| crystal | symmetry | case | measured | method | remark | result |
|---|---|---|---|---|---|---|
| Cr₅Ti₃ | Im-3m | on the lattice of V3Cr5 | - | MN15-L | doubtful | density of electronic states g(E) within roughly 0.2 eV on either side of the Fermi level 0.807 states/eV per atom; spin polarisation in the vicinity of the Fermi level -77.07 %; largest single-site spin moment (m_max) 2.723 μB |
| GeSi₅ | P3m1 | - | - | GFN1-xTB (tight binding) | - | theoretical smallest direct gap 0.950 eV |
| AlMn | Pm-3m | spins parallel | - | HISS | - | total magnetic moment per atom 1.71 μB per atom |
| Al₈Cu | I4/mmm | - | - | HSE06 | - | bulk modulus 88 GPa |
| WIr₃O₈ | Immm | - | - | PBEsol | - | mean atomic volume 10.7 Å³ per atom |
| Sn₂MgCaO₆ | Pmn2₁ | - | - | MACE-MPA-0 (machine-learned potential) | - | VRH shear modulus G 79.60 GPa; polycrystalline Young's modulus (Hill) 203.3 GPa; isotropic Poisson ratio (VRH) 0.277; longitudinal sound speed in the polycrystalline material 6.868 km s⁻¹; transverse wave speed cT in a polycrystalline solid 3.813 km s⁻¹; elastic-constant Debye temperature TD 551.3 K |
| Hf₂MgN | R3m | - | - | PBEsol | - | mean atomic volume 16.9 Å³ per atom |
| A15 V3Sn | Pm-3n | - | formation enthalpy = -66.9 kJ/mol (cubic, 298 K) | PBEsol | - | enthalpy of formation -0.11 eV atom⁻¹ |
| Al₂NiRu | P4/mmm | +3% biaxial strain in the (100) plane, other dimensions held | - | LAK | - | density of electronic states g(E) within roughly 0.2 eV on either side of the Fermi level 0.207 states/eV per atom; mean carrier speed at the Fermi energy 6.693 10⁵ m/s |
| Ga₂AsBi | I-42d | - | - | MACE-MPA-0 (machine-learned potential) | without LO-TO splitting | highest optical phonon frequency at Γ 212 cm^-1 |
| Au₂YMg | P4/mmm | - | - | r2SCAN | - | bulk modulus 87 GPa |
| ZrSi3C4 | Amm2 | - | - | r2SCAN | - | VRH shear modulus G 92.30 GPa; polycrystalline Young's modulus (Hill) 238.1 GPa; isotropic Poisson ratio (VRH) 0.290; longitudinal sound speed in the polycrystalline material 8.924 km s⁻¹; transverse wave speed cT in a polycrystalline solid 4.853 km s⁻¹ |